{"formula": "orthorhombic Ca₈Rh₃Pd₂", "sg": "Cmmm", "xc": "r²SCAN", "spectral reflectance R(λ) at 450 nm [%]": 46, "spectral reflectance R(λ) at 550 nm [%]": 54, "spectral reflectance R(λ) at 633 nm [%]": 58, "spectral reflectance R(λ) at 650 nm [%]": 58}
{"formula": "orthorhombic LaGa₂Al", "sg": "Cmcm", "xc": "r²SCAN", "spectral reflectance R(λ) at 450 nm [%]": 59, "spectral reflectance R(λ) at 550 nm [%]": 63, "spectral reflectance R(λ) at 633 nm [%]": 67, "spectral reflectance R(λ) at 650 nm [%]": 67}